r²SCAN run on Al4AuGdGe2 in R-3m finished: density of states within about 0.2 eV of the Fermi level = 0.192 states/eV per atom, spin polarisation near the Fermi level = 5.38 %, largest spin moment on one atom = 7.136 μB